Sr2Rh3AgSb4 [P-4m2], V_Rh⁰ center (4-fold site), 30-atom cell, from the pure elements / PBEsol / E_form 0.39 eV